Simulation summary

SiOCH model surface of methylated a-SiO2 (2.8 Si-CH3/nm², 1.4 OH/nm²), bis(ethylcyclopentadienyl)ruthenium adsorbed on a full inhibitor layer of 1,3-diisopropylimidazol-2-ylidene (bound by IiPr + H* → C9H17N2*; 0.7 per nm²), supercell area of 1.45 nm² by r2SCAN+rVV10 (remark: one patch of a glass that a learned potential made; the slab may have a lower form) → shortest distance from the molecule's H to the surface's O 2.28 Å, height of the precursor's Ru above the undisturbed layer's top heavy atom 0.3 Å, net Bader charge of the adsorbed molecule 0.01 e